Calculated properties

## GaIn3Se3S (P3m1, No. 156), Si at the Ga position, substituted fraction x = 1/4
r²SCAN+D3(BJ) results
remark: doubtful
computed largest energy gap near the Fermi level: 0.573 eV

## Ruddlesden-Popper Ba2PbO4 (I4/mmm)
GGA-PBEsol results
a: 4.323 angstrom
cell length c: 13.26 angstrom
theoretical density: 7.317 g/cm3
mean NN distance: 2.275 angstrom
separation of the closest pair of atoms: 2.160 angstrom
observed: a = 4.305, c = 13.273 Å (K2MgF4 type), density = 7.34 g/cm³ (tetragonal)

## VScSr2O6 (I4/m, No. 87), (100) slab, d_slab = 8.3 Å
LDA results
electron affinity χ: 4.48 eV

## ZnPdTi2 (P4/mmm, No. 123), neutral Pd-on-Zn antisite, referenced to the elemental phases, 32 atoms per supercell, biaxial ε_∥ = +2% in (001)
GGA-PBE results
remark: doubtful: it includes the strain energy of another functional's geometry
defect formation energy: -0.48 eV